Simulation summary

Within HSE06, monoclinic Pt2Zr3Si4 in C2/m is found to have a calculated band gap of 0.00 eV.

trigonal NbHf2Se2Te4 in P3m1 (+4.5% biaxial strain in (0001), no Poisson relaxation) was studied in MN12-SX, where its calculated band gap equals 0.00 eV.

orthorhombic CuSrSe2 in Cmcm (cell parameters taken from SrCuS2) was studied in N12, where its calculated band gap equals 0.00 eV.

Within HSE06, monoclinic ordered GeTe0.5S1.5 in C2 (uniaxial [010] strain of +1%, laterally clamped) is found to have a calculated band gap of 2.65 eV.

triclinic LaBrClI in P-1 was studied in MS1, where its calculated band gap equals 3.28 eV.

rhombohedral SnSi8C in R3m (-0.8% uniaxial deformation along [11-20]) was studied in HSE06, where its calculated band gap equals 0.00 eV.

α-Pt3Nb (+1% (100) biaxial strain) was studied in WC, where its calculated band gap equals 0.00 eV.

Within HSE06, IrPtNi3Al5 in P4mm (+2.4% biaxial strain in the (001) plane, other dimensions held) is found to have a calculated band gap of 0.00 eV.

tetragonal Ni4YSi6 in I-42m was studied in r2SCAN, where its calculated band gap equals 0.00 eV.

1T-TiS2 in P-3m1 (+2% uniaxial deformation along [0001]) was studied in MVS, where its calculated band gap equals 0.19 eV. Measurements on unstrained TiS2 (P-3m1) find a band gap of 0.2 eV (approximate, degenerate semiconductor).

Cd5S2Se3 in I4/mmm (-2.4% uniaxial strain along [001]) was studied in M11-L, where its calculated band gap equals 1.05 eV.

Within HSE03, monoclinic W6Mo2Nb2Ta in Cm is found to have a calculated band gap of 0.00 eV.

trigonal Sn4S5Se2Te in P3m1 (-2.25% uniaxial deformation along [11-20]) was studied in HSE06+D3(BJ), where its calculated band gap equals 0.00 eV.

monoclinic SnCdAg2STe3 in Cm (Cm-ordered, unlike-pair fraction 67%) was studied in HSE06, where its calculated band gap equals 0.65 eV.

Within HSE06, monoclinic YBaBS4 in C2/m (cell parameters taken from BaBiBS4) is found to have a calculated band gap of 2.79 eV.

trigonal V2CoBa3O9 in P-3m1 (cell parameters taken from Ba3CoNb2O9) was studied in PBEsol, where its calculated band gap equals 0.00 eV.

tetragonal Ru8Nb in I4/mmm was studied in BEEF-vdW, where its calculated band gap equals 0.00 eV.

CuTaNbSb3 in I212121 was studied in r²SCAN-L, where its calculated band gap equals 0.00 eV.

Within DD-RSH-CAM, monoclinic Al2Ga2NP3 in Cm (+2% (100) biaxial strain) is found to have a calculated band gap of 1.24 eV.

Within BEEF-vdW, triclinic Nb7Ta4 in P-1 (-1.5% (001) biaxial strain) is found to have a calculated band gap of 0.00 eV.

WO3 in Pbcn (-2% biaxial strain in the (001) plane) was studied in HSE06, where its calculated band gap equals 2.75 eV. In experiments on unstrained WO3 (monoclinic), the band gap is 2.6 eV (approximate value).

cubic AlNiTcTi in F-43m (cell parameters taken from TiTcPtAl) was studied in r2SCAN, where its calculated band gap equals 0.00 eV.

Within evGW@r²SCAN, CdGaAlSe2TeS in P1 is found to have a calculated band gap of 2.86 eV.

Within r2SCAN, orthorhombic Pb3ZnSe2Te2 in Cmmm is found to have a calculated band gap of 0.00 eV.

Within GW (G0W0@r²SCAN), LaAu2AlO4 in C2/m is found to have a calculated band gap of 2.33 eV.

Within PBEsol, Cu2CdS4 in I41/a is found to have a calculated band gap of 0.00 eV.

monoclinic GaFe5 in C2/m (non-spin-polarized) was studied in MS0, where its calculated band gap equals 0.00 eV.

Within LDA, orthorhombic ordered TiI1.5Br1.5 in Amm2 is found to have a calculated band gap of 0.00 eV.

Within HSE06, CaTiF5 in Immm (remark: not the ground state) is found to have a calculated band gap of 3.38 eV.

tetragonal Co4SrBaP8 in P4/mmm (+3% (001) biaxial strain) was studied in LAK, where its calculated band gap equals 0.00 eV.

trigonal Mo2NbO8 in P-3m1 (cell parameters taken from CrMo2O8) was studied in r²SCAN+rVV10, where its calculated band gap equals 0.00 eV.

rhombohedral Be2Mg3Se3Te2 in R3m (under an applied pressure of 4 GPa) was studied in PBEsol, where its calculated band gap equals 0.00 eV.